Simulation summary

Compound, Case, Functional, Remark, Zero-point contribution to the precursor-state energy (referenced to the gas-phase molecule and pristine glass) [eV], Zero-point energy correction to the transition-state energy relative to the free gas and the empty glass [eV], ZPE correction to the reaction energy (from the gas-phase molecule and pristine glass) [eV]
"a-SiC:H (42 at.% H, Si40C44H60)", "reaction Si-C + HF → Si-F + H-C of one molecule with one Si-C bond, at one 1.91 Å bond picked for a low product, with the attacked Si bonded to 1 H and 3 C, and the leaving C to 1 H and 3 Si at angles of 101°, 103° and 131° to the bond", r²SCAN+rVV10, the glass is a bond-switching model, 0.06, -0.07, 0.13